Simulation summary

sodium indium tungstate in P2/c, No. 13; r²SCAN; formation energy: -2.26 eV per atom